Computed values

r2SCAN with HSE06 band edges predicts that an O self-interstitial (O_i) in BaMg3(CO3)4 (R32) (Δμ at the growth limit of lowest defect ΔH_f) (remark: further charges may be stable) has a formation energy in the 0 charge state with the Fermi level at the valence band maximum of 3.17 eV, a formation energy in the -1 charge state with the Fermi level at the valence band maximum of 5.71 eV and a formation energy in the -2 charge state with the Fermi level at the valence band maximum of 8.76 eV. r2SCAN with HSE06 band edges gives a Se vacancy (V_Se) in PtGeSe (Pca2_1) (Δμ at the growth limit of lowest defect ΔH_f) (remark: further charges may be stable) a formation energy in the +2 charge state with the Fermi level at the valence band maximum of 0.96 eV, a formation energy in the +1 charge state with the Fermi level at the valence band maximum of 1.63 eV and a formation energy in the 0 charge state with the Fermi level at the valence band maximum of 2.16 eV. r2SCAN+rVV10 with HSE06 band edges gives a F-on-S antisite defect (F_S) in RhSF (P3m1) (Δμ at the growth limit of lowest defect ΔH_f) a formation energy in the +1 charge state with the Fermi level at the valence band maximum of 0.59 eV, a formation energy in the 0 charge state with the Fermi level at the valence band maximum of 1.59 eV and a formation energy in the -1 charge state with the Fermi level at the valence band maximum of 3.00 eV. r2SCAN with HSE06 band edges predicts that vanadium incorporated on the Ta sublattice in Sr4Ta2O9 (P6_3/m) (Δμ at the growth limit of lowest defect ΔH_f) (remark: further charges may be stable) has a formation energy in the -4 charge state with the Fermi level at the valence band maximum of 20.21 eV.